When the Si–O bond-breaking reaction of HF with the hafnium silicate cluster Si(OH)3-OHf(OH)3 in water (3 further explicit waters, etchant at 1 mol/L, an alternative to the lowest path found, associative path) is calculated with ωB97M-V/C-PCM//B3LYP-D4 (remark: this method missed its lab check; the metal has fewer neighbors than in many solids, so may react far more easily than its film; the metal may hold too few waters; forms with a further bridge, which can be much lower, were left out), the Δ‡G at 25 °C (greatest increase from the reactants or any preceding local minimum) is 68.0 kJ/mol.
As measured, Si (Fd-3m) has a defect level below the conduction band of 0.62 eV (for Nb, donor, Nb implanted, junction space-charge techniques). When the Nb_{Si} defect in diamond cubic Si (in its lowest form at each charge) is calculated with r²SCAN, the E(+/0) - E_VBM is 0.20 eV, the pressure dependence of the (+1/0) level above EV, d(ET − EV)/dP is 58 meV/GPa and the pressure coefficient of the (+1/0) transition level relative to the conduction band, as depth below the CBM is -75 meV/GPa.
We ran r²SCAN molecular dynamics on the recoil ejection of CH3 from the surface of α-cristobalite SiO2(101) with 4.9 OCH3 per nm² (kick along the outward normal to the group CH3 as a whole, which has 1 C-O bond to the surface and whose C lies 1.02 Å below the highest atom, 1.63 nm² cell at 0 K, one trajectory after a recoil of 6.186 eV) and found that its restoring force on the CH3 group at t = 157.25 fs is -0.14 eV/Å and its restoring force on the CH3 group at t = 196.25 fs is -0.02 eV/Å.
We ran r²SCAN with HSE06 band edges on the W_{i} defect in 4H-SiC (remark: a lower state may be missing) and found that its q_min (lowest stable charge state) is 0.00 e.
When atomic F adsorbed on bare NiAl(110) (coverage 1.08 per nm²) is calculated with r²SCAN+rVV10, the d_min(F_ads-Al_surf) is 1.68 Å.
We ran r²SCAN on an O atom (bonded to 3 In and 1 Zn; 3.86 Å from the defect) at interstitial H (charge -1; as H on metal; nearest metals In at 1.9 Å, In at 2.1 Å, Ga at 2.2 Å, Zn at 3.0 Å and Zn at 3.1 Å) in a-In–Ga–Zn–O with cation ratio In:Ga:Zn = 5:1:3 (remark: such values missed their lab check; a learned potential made the glass; usually not the lowest form at this charge) and found that its ¹⁷O quadrupole coupling constant (C_Q) is -2.69 MHz and its electric field gradient asymmetry parameter is 0.41.
We ran HSE06-D3(BJ)//r²SCAN+rVV10 on the reaction Y* + 3 F* + Hacac(g) → Y vacancy + YF2(acac)(g) + HF(g) at a top Y atom (originally bonded to 8 F) on YF3 surface with (010) orientation (1.66 nm² cell) (remark: r2SCAN+rVV10 missed its lab check on which materials etch) and found that its ΔE_overall per atom removed is 5.11 eV.
When Cl_O in amorphous In-Ga-Zn-O (In:Ga:Zn = 1:4:1) (at an O site originally bonded to Ga at 1.82 Å, Zn at 1.96 Å, In at 2.08 Å, Fermi level at the conduction band minimum, against ½Cl2 and ½O2) is calculated with DD-PBE0 (remark: a learned potential made the glass; not checked against measurements; one site in one model), the ΔEf (charge +1) is 2.67 eV.
When the elementary step *OH → *H + *O on Ir(211) is calculated with rev-vdW-DF2 (remark: not checked against measurements), the ΔE of reaction with adsorbates at infinite separation is -0.29 eV.
We ran HSE06 on r²SCAN geometries on an H atom (neighbours Ga at 1.78 Å (which has 4 O); nearest O at 1.94 and 2.50 Å) at interstitial H (charge 0; as H on metal; nearest metals Ga at 1.8 Å, Zn at 2.6 Å, Zn at 2.7 Å, Ga at 2.7 Å and In at 3.1 Å) in a-In–Ga–Zn–O with cation ratio In:Ga:Zn = 5:1:6 (remark: a learned potential made the glass; this form is never the stable one in HSE06) and found that its Ns↑ − Ns↓ in the atom's PAW sphere is 0.233 electrons.
We ran PBE0-D3(BJ)//ωB97X-D3(BJ) on the gas-phase dissociative electron attachment e⁻ + NiCp(allyl) → Ni(allyl) + Cp⁻ (remark: not checked against measurements) and found that its 0 K thermochemical limit for the reaction is 2.01 eV.
When the Si_{Hf} defect in ordered Hf0.5Zr0.5O2 (Pc) (polar orthorhombic phase, Hf and Zr in alternate (001) planes, charge -1, spin 1/2, about C1 symmetry, nucleus: Zr with 7 O at 2.09 to 2.29 Å, 3.34 Å from the atom with the most spin) is calculated with HSE06 (remark: the isotropic part is numerically unsure by about 3 MHz; the isotropic part lacks core polarization), the zirconium-91 principal hyperfine coupling (smallest in magnitude) is -5.56 MHz, the ⁹¹Zr principal hyperfine coupling constant of intermediate magnitude is -5.71 MHz and the largest-magnitude principal value of the ⁹¹Zr hyperfine tensor is -7.85 MHz.
We ran CCSD(T)//ωB97X-D3(BJ) on the gas-phase electron-impact dissociative ionization GeF3Br + e⁻ → F⁺ + GeF2Br + 2e⁻ (remark: not checked against measurements) and found that its 0 K thermochemical limit for the reaction is 22.64 eV.
We ran r²SCAN on the 12 O atoms (those within 4 Å of the defect) at an O vacancy holding one H (charge +1; as H on metal; the missing O was bonded to 3 In and 1 Ga; nearest metals Ga at 1.9 Å, In at 2.2 Å, In at 2.4 Å, In at 2.6 Å and Ga at 3.6 Å) in amorphous InGaZnO4 (a-InGaZnO4) (remark: not checked against measurements; a learned potential made the glass; without the cell's charged background, about 0.2 eV higher per unit of positive charge) and found that its average O 1s XPS binding-energy shift (initial-state approximation, referenced to the same atoms without the defect) is 0.18 eV.
We ran ωB97X-D3(BJ) on the gas-phase reaction CH3C(O)OH + Si(O)(OSiH3)2 → Si(OH)(OSiH3)2(OC(O)(CH3)) (second reactant: a molecular model of a silanone, which is an Si=O; surface modeled: silica) and found that its Hirshfeld charge of the reaction-site Si atom in the product is 0.61 e.
When a free-standing 2.28 nm thick (100) film of Rh (Fm-3m) (12 atomic layers, 300 K, current along [011]) is calculated with PBEsol + non-self-consistent spin-orbit coupling on rescaled r²SCAN geometries (remark: not checked against measurements), the ballistic conductance per unit width is 50.1 G₀/nm, the Sharvin conductance per unit cross section GSh/A is 1.71 ×10¹⁵ S/m², the specific ballistic conductance (G/A) divided by its bulk value is 0.750 and the conductivity normalised by its bulk value at the same constant τ is 0.570.
When the Br_{i} defect in W (Im-3m) (under 1 bar each of HBr and H2, if no compound forms) is calculated with r²SCAN+rVV10 on rescaled r²SCAN geometries (remark: not checked against measurements; the small cell strains the interstitial, raising its energy), the log10 of the bromine solubility (atoms per host atom) at 100 °C is -166.2, the log10 of the bromine solubility (atoms per host atom) at 400 °C is -94.2 and the log10 of the bromine solubility (atoms per host atom) at 800 °C is -60.8.
We ran LAK + Boltzmann transport with a constant mean free path on rock-salt ScS (r2SCAN structure) (remark: the same calculation in r2SCAN missed its lab check) and found that its 295 K Hall concentration (unsigned, from the mean Hall coefficient) is 3.55 ×10²² cm⁻³ and its Hall mobility per nanometre of carrier mean free path (T = 295 K) is 2.04 cm²/(V s).
We ran GGA-PBEsol on wurtzite-structure AlN with an overall cation-site B fraction of 16.7% and the dopants filling adjacent cation layers along c in turn (stress-free, Al40B8N48 cell) (remark: the same calculation in r2SCAN+rVV10 missed its lab check) and found that its thickness-extensional coupling factor squared, k_t² is 7.9 %.
We ran rev-vdW-DF2 on a bilayer of WSSe (Se-W-S from the bottom) on WSSe (S-W-Se from the bottom) sliding from AbA BaB to AbA CbC stacking (sites lettered from the bottom, anions in capitals) (remark: not checked against measurements; sensitive to the choice of valence shells) and found that its interlayer binding energy Eb (AbA BaB stacking) is 23.19 meV/Å², its energy barrier along the sliding pathway from the AbA BaB-stacked structure is 32.37 meV per unit cell, its areal energy barrier for lateral sliding out of the AbA BaB stacking order is 3.575 meV/Å², its activation barrier Ea along the sliding path from AbA CbC stacking is 1.57 meV per unit cell and its ideal interlayer shear strength for sliding from AbA BaB stacking is 704 MPa.
When N in an interstitial site at the commensurate Al3Sc(111)/low-quartz SiO2(0001) interface with O termination on the SiO2 side (one solute atom per 0.87 nm², matched at 3:4 surface cells, rotated by 30°, SiO2 strained by 1.7% and 1.7%) is calculated with RPBE (remark: the same calculation in r2SCAN missed its lab check; an idealized interface, with no sites tried inside the SiO2; the partner has distorted; a lower structure may exist; the conductor would break within itself first; the fracture surfaces are metastable; the bare oxygen-rich face may have a lower form), the ΔW_sep per solute atom (Rice-Wang), solute on the Al3Sc fracture surface, negative for embrittlement is 0.64 eV.
We ran r²SCAN+rVV10 on the reaction NH3(g) → NH2* + H* (dissociative adsorption; NH2 goes to the Si atom and H to the Ge atom) at neighbouring atoms of two dimers in one row (bare Si and bare Ge) on bare Si(001)-2×1 surface (2.36 nm² cell) (remark: the adsorbed state is at another site) and found that its ZPE(TS) − ZPE(adsorbed state) is -0.20 eV and its ZPE contribution to the adsorption energy of the precursor state before reaction is 0.15 eV.
When the gas-phase addition MoO2(acac)2 + HCl → MoO(acac)2(OH)Cl (acac: acetylacetonate) is calculated with ωB97M-V//ωB97X-D3(BJ), the κ_Eckart (highest TS, 100 °C) is 1, the κ_Eckart (highest TS, 200 °C) is 1, the κ_Eckart (highest TS, 300 °C) is 1 and the κ_Eckart (highest TS, 400 °C) is 1.
When an O atom (neighbours Ga at 1.81 Å (which has 4 O), Zn at 1.88 Å (4 O), Zn at 1.91 Å (4 O); 2.96 Å from the defect) at an O vacancy (charge +2; the missing O was bonded to 1 Ga and 3 Zn; nearest metals Zn at 2.0 Å, Zn at 2.5 Å, Zn at 2.7 Å, Ga at 2.8 Å and Ga at 3.1 Å) in amorphous In-Ga-Zn oxide (In:Ga:Zn = 1:3:6) (1 eV broadening, energy scale calibrated to ZnO's measured peak) is calculated with r²SCAN with a full core hole (remark: such values missed their lab check; a learned potential made the glass; includes a lasting rearrangement of the glass), the O K-edge absorption onset at a cross section of 0.25 Mb is 531.95 eV, the intensity-weighted mean energy of the O K-edge absorption (528–548 eV) is 538.99 eV, the energy position of peak 1 of 3 in the O K-edge X-ray absorption near-edge structure is 534.4 eV, the absorption peak position E_peak at the O K edge (peak 2 of 3) is 537.8 eV and the O K-edge absorption peak energy (3rd of 3 peaks) is 543.5 eV.